First-principles data

Crystal; Symmetry; System; Method; Remark; Result
gaseous NF2Br; -; name: bromodifluoroamine; binary-encounter-Bethe (BEB) theory on Hartree-Fock orbitals with an ωB97M-V threshold; not checked against measurements; "total electron-impact ionization cross section at 100 eV 6.84 Å²; total electron-impact ionization cross section at 200 eV 5.87 Å²; total electron-impact ionization cross section at 500 eV 3.68 Å²; total electron-impact ionization cross section at 1000 eV 2.30 Å²"
beta-Ga2O3; C2/m; Al on Ga's site next to interstitial Ga, charge +1, on the Ga site with 4 O at 1.84 to 1.87 Å; r2SCAN; -; "Bader charge of Ga (mean over 2 atoms 3.3 Å from the defect's centre, the higher in value of 2 sorts there) 2.00 e; Bader charge of O (mean over 2 atoms 3.7 Å from the defect's centre) -1.30 e; Bader charge of Ga (mean over 2 atoms 3.8 Å from the defect's centre) 1.90 e; Bader charge of O (mean over 4 atoms 4.2 Å from the defect's centre) -1.30 e; Bader charge of Ga (one atom 4.2 Å from the defect's centre) 2.00 e; Bader charge of O (one atom 5.6 Å from the defect's centre) -1.31 e"
La-doped, O-deficient anatase TiO2 (4 La_Ti + 2 V_O in 8 f.u.); -; energetically preferred among sampled configurations, mechanically free; LDA; "the same calculation in r2SCAN+rVV10 missed its lab check; the rutile cell is probably only metastable; the rutile cell is partly reconstructed; the anatase cell is probably only metastable; the anatase cell is partly reconstructed; these methods wrongly put other TiO2 phases below rutile"; energy relative to the rutile phase -181.9 meV per formula unit
the aqueous reaction HCl + Zn(OH)(OSn(OH)3)(H2O)2 → SnCl(OH)3 + Zn(OH)2(H2O)2; -; undissociated molecules at 1 mol/L in pure water, no explicit solvent; LC-ωPBE-D3(BJ)/SMD//B3LYP-D4; checked against only a few measurements; Gibbs energy of reaction at 25 °C -53.5 kJ/mol
non-crystalline In-Ga oxide of metal composition In:Ga = 1:5; -; "Ga atom (neighbours O at 1.83, 1.84 and 1.93 Å; H at 1.63 Å; nearest metal In at 2.93 Å; 1.63 Å from the defect) at an O vacancy holding one H (charge 0; as H on metal; the missing O was bonded to 1 In and 2 Ga; nearest metals In at 1.9 Å, Ga at 2.0 Å, Ga at 2.3 Å, Ga at 3.2 Å and Ga at 3.6 Å)"; LAK on r²SCAN geometries; "a learned potential made the glass; this form is never the stable one in HSE06"; "net s spin on the atom (in its PAW sphere) 0.025 electrons; net p spin on the atom (in its PAW sphere) 0.039 electrons; net d spin on the atom (in its PAW sphere) 0.007 electrons"
the gas-phase dissociative ionization e⁻ + Ir(SiH3)(CO)2 → Ir(SiH3)(CO)⁺ (rearranged) + CO + 2 e⁻; -; -; ωB97M-V//ωB97X-D3(BJ); "not checked against measurements; unsure, as CCSD(T) disagrees"; thermochemical threshold energy at 0 K 9.30 eV
Si2Cl6 adsorbed on 4H-SiC(0001), with one H on each top Si atom; -; coverage 1.02 per nm², intact; r²SCAN+rVV10; -; "deformation energy of the surface 0.00 eV; deformation energy of the adsorbate 0.07 eV; interaction energy of the deformed adsorbate and surface -0.40 eV; nonlocal dispersion term of the adsorption energy -0.36 eV"
gaseous ScEt2; -; name: diethylscandium; ωB97M-V//ωB97X-D3(BJ); not checked against measurements; adiabatic electron affinity 0.75 eV
a-InGaZnO (In:Ga:Zn = 1:3:2); -; "O atom (bonded to 2 Ga and 1 Zn; to 1 In, 2 Ga and 1 Zn without the defect; 2.85 Å from the defect) at interstitial H (charge -1; as a hydroxyl; nearest metals Ga at 2.4 Å, Zn at 2.5 Å, In at 3.1 Å, Ga at 3.4 Å and Zn at 3.7 Å)"; r2SCAN; "not checked against measurements; a learned potential made the glass; it may ionize in a larger cell; metals trap two of the electrons, and in HSE06 such forms are almost never as stable as charge +1; without the cell's charged background, about 0.2 eV higher per unit of positive charge; with the core hole its sign may differ"; "initial-state O 1s binding-energy shift (relative to its element's mean in the defect-free film) -0.60 eV; initial-state O 1s binding-energy shift (relative to the same atom without the defect) -0.28 eV"
NiSi2; Fm-3m; free-standing 4.97 nm thick (111) film, 48 atomic layers, both faces Si-terminated and cut 0.78 Å above the next Ni layer, 300 K, current along [10-1]; RPBE on rescaled r²SCAN geometries; not checked against measurements; "ballistic conductance per width (Fermi level shifted by -0.2 eV) 29.0 G₀/nm; ballistic conductance per width (Fermi level shifted by -0.1 eV) 32.1 G₀/nm; ballistic conductance per width (Fermi level shifted by +0.1 eV) 34.0 G₀/nm; ballistic conductance per width (Fermi level shifted by +0.2 eV) 35.5 G₀/nm"
Si-Si bond breaking by a pair of HF molecules in water for silicon modeled as a Si(OH)3-SiH3 cluster; -; associative route in 1 M pre-associated etchant with 3 extra explicit solvent waters; ωB97M-V/C-PCM//B3LYP-D4; this method missed its lab check; "Gibbs energy barrier at 25 °C (largest rise from the reactants or any minimum reached first) 90.0 kJ/mol; log10 of the Eyring rate per bond in s⁻¹ (25 °C, 1 mol/L of preassociated etchant) -3.0"
cleavage of the Si–Cl bond in SiCl(OH)2-Cl by aqueous HF; -; 3 additional explicit H₂O, etchant at 1 mol L⁻¹, associative reaction path; r²SCAN-D4/SMD//B3LYP-D4; "this method missed its lab check; the change with temperature is unreliable"; log10 of the Eyring rate per bond in s⁻¹ (80 °C, 1 mol/L of etchant) 5.3
low-density amorphous InGaZnO4 (4.75 g/cm³); -; 24 Ga atoms, quenched sample no. 2, free of defects; r2SCAN; "such values missed their lab check; a learned potential made the glass"; mean size of the quadrupole coupling C_Q of ⁷¹Ga (over all) 18.7 MHz
MgAl2; I41/amd, No. 141; at the r2SCAN equilibrium geometry; PBEsol + Boltzmann transport with a constant mean free path; the same calculation in r2SCAN missed its lab check; "apparent carrier density from the size of the mean Hall coefficient at 295 K 29.5 ×10²² cm⁻³; Hall mobility at 295 K per nm of mean free path 0.287 cm²/(V s)"
the second intermediate in the aqueous cleavage of the Si-O bond of SiF3-OSi(OH)3 (a cluster model of SiO2) by F⁻ with NH4⁺; -; "3 further explicit waters, etchant at 1 mol/L, its parts already together, associative path; at this point: adduct"; ωB97M-V/SMD//B3LYP-D4; -; "Si-O Wiberg bond order (bond to the leaving group) 0.57; intrinsic atomic orbital charge on the central Si 1.98 e; intrinsic atomic orbital charge on the leaving O -1.04 e"
methyl-functionalized amorphous SiO2 (model of SiOCH) with 2.8 Si-CH3/nm² and 1.4 OH/nm²; -; "tricarbonyl(1,3-cyclohexadiene)ruthenium adsorbed on a full inhibitor layer of butylphosphonic acid (bound by BuPO3H2 + OH* → PC4H10O3* + H2O; 0.7 per nm²), supercell area 1.45 nm², p_gas = 10 Pa"; transition-state theory on optB88-vdW//r²SCAN+rVV10; "not checked against measurements; one patch of a glass that a learned potential made; the slab may have a lower form; with estimated vibrations"; log10 of the equilibrium fractional coverage by the intact molecule, ignoring reactions (250 °C) -6.4
Rh; Fm-3m, No. 225; randomly distributed substitutional Al on Rh sites, defect-to-lattice-site ratio 5.8:100, frozen ions, orientationally averaged; LDA + Kubo-Greenwood on PBEsol geometries; not checked against measurements; "residual resistivity 19.8 μΩ cm; residual resistivity per defect concentration 3.4 μΩ cm per % of sites"
a-InGaZnO (In:Ga:Zn = 1:1:2); -; "O atom (neighbours Zn at 1.94 Å (which has 4 O), In at 2.13 Å (5 O), In at 2.27 Å (4 O), In at 2.38 Å (5 O); 3.78 Å from the defect) at an O vacancy (charge 0; the missing O was bonded to 2 In and 1 Ga; nearest metals In at 2.0 Å, In at 2.4 Å, Ga at 2.6 Å, Zn at 3.1 Å and In at 3.8 Å)"; r2SCAN; "not checked against measurements; a learned potential made the glass; with the core hole its sign may differ"; "initial-state O 1s binding-energy shift (relative to its element's mean in the defect-free film) 0.33 eV; initial-state O 1s binding-energy shift (relative to the same atom without the defect) 0.62 eV"
non-crystalline Ga-Zn oxide of metal composition Ga:Zn = 1:5; -; "Zn atom (with a share of the trapped electrons; neighbours O at 1.92, 1.96 and 2.31 Å; nearest metal Ga at 2.60 Å; 1.61 Å from the defect) at an O vacancy (charge 0; the missing O was bonded to 1 Ga and 2 Zn; nearest metals Ga at 1.6 Å, Zn at 1.6 Å, Zn at 1.7 Å, Zn at 3.2 Å and Ga at 3.3 Å)"; HSE06 ΔSCF on r²SCAN geometries; "not checked against measurements; a learned potential made the glass"; core-level Zn 2p binding-energy shift (relative to its element's mean in the defect-free film) 0.35 eV
Mn_2 on monolayer h-BN; -; prior to any reaction with the substrate; r²SCAN+rVV10; this method missed its lab check; energy of the heaped or upright form less the flat-lying form 0.68 eV
CuAl2; I4/mcm, No. 140; I_i, 1 bar I2 atmosphere, in the absence of compound formation; r²SCAN+rVV10 on rescaled r²SCAN geometries; "not checked against measurements; the small cell strains the interstitial, raising its energy"; "log10 of the solubility in I atoms per host atom (100 °C) -64.7; log10 of the solubility in I atoms per host atom (400 °C) -37.7; log10 of the solubility in I atoms per host atom (800 °C) -25.2"
the gas-phase dissociation C4H2 → CHCCC + H; -; parent molecule: butadiyne; B2GP-PLYP-D3(BJ)//ωB97X-D3(BJ); not checked against measurements; bond dissociation energy at 0 K 5.69 eV
thermal ALD of RhSi on Si-terminated MnP-type RhSi(011) (axes b < a < c) from RhCp(CO)2, then SiH3CH3; -; doses: 10 Pa for 2 s then 100 Pa for 10 s, with 5 s purges; a mean-field microkinetic model on optB88-vdW//rev-vdW-DF2 (worse than guessing on published processes); "this model missed its lab check; the model has no sink for the precursor's carbon, so any that stays limits growth; no growth of RhSi, with solid C favoured; that may be false, as this functional puts deposition too far uphill"; "net Rh growth per cycle (200 °C) 0.00 atoms/nm²; net Si growth per cycle (200 °C) 0.00 atoms/nm²"
gas-phase dissociation Hacac → CH3C(CH)OH + CH3CO; -; parent molecule: acetylacetone (enol); r²SCAN-D4//ωB97X-D3(BJ); not checked against measurements; bond dissociation energy at 0 K 4.61 eV